Computed values

When KTa2Mo2Si8N16(100) surface in Amm2, No. 38 is calculated with the study of adsorption in HSE06 (starting from r2SCAN's structures), the adsorption energy E_ads of O at the HSE06 level is 3.08 eV.